Computed values

crystal  system  theory  remark  result
near-interface oxygen vacancy in a-SiO<sub>2</sub>/a-InGaZnO<sub>4</sub>  0.3 Å into the amorphous SiO2 from interface 1, total charge 0, reaction: the O vacancy + H2 → 2 H on its cations  r2SCAN + harmonic transition-state theory  one path at one site in one model; may include a change elsewhere in the stack; only H's modes are counted; no tunnelling; not checked against measurements  deuterium kinetic isotope effect (k<sub>H</sub>/k<sub>D</sub>) on the forward rate constant at 125 °C 2.6; deuterium kinetic isotope effect (k<sub>H</sub>/k<sub>D</sub>) on the forward rate constant at 400 °C 2.2; deuterium kinetic isotope effect (k<sub>H</sub>/k<sub>D</sub>) for the backward reaction at 125 °C 2.0; deuterium kinetic isotope effect (k<sub>H</sub>/k<sub>D</sub>) for the backward reaction at 400 °C 1.7
near-interface oxygen vacancy in a-HfO<sub>2</sub>/a-InGaZn<sub>4</sub>O<sub>7</sub>  0.6 Å into the amorphous InGaZn4O7 from interface 1, total charge +2, reaction: H in the O vacancy + H on a nearby anion → the vacancy + H2  r2SCAN + harmonic transition-state theory  one path at one site in one model; may include a change elsewhere in the stack; only H's modes are counted, with one too many at the saddle; no tunnelling; not checked against measurements  deuterium kinetic isotope effect (k<sub>H</sub>/k<sub>D</sub>) on the forward rate constant at 125 °C 1.8; deuterium kinetic isotope effect (k<sub>H</sub>/k<sub>D</sub>) on the forward rate constant at 400 °C 1.3
undercoordinated Si atom with three O neighbours near the interface in model 3 of SiO<sub>2</sub> on Si(001)  3.6 Å into the amorphous SiO2 from interface 2, total charge +1, reaction: Si-H + H on an anion → bare Si + H2  r2SCAN + harmonic transition-state theory  one path at one site in one model; only H's modes are counted; no tunnelling; the same calculation in HSE06 missed its lab check  deuterium kinetic isotope effect (k<sub>H</sub>/k<sub>D</sub>) on the forward rate constant at 125 °C 4.1; deuterium kinetic isotope effect (k<sub>H</sub>/k<sub>D</sub>) on the forward rate constant at 400 °C 2.5; deuterium kinetic isotope effect (k<sub>H</sub>/k<sub>D</sub>) for the backward reaction at 125 °C 1.7; deuterium kinetic isotope effect (k<sub>H</sub>/k<sub>D</sub>) for the backward reaction at 400 °C 1.8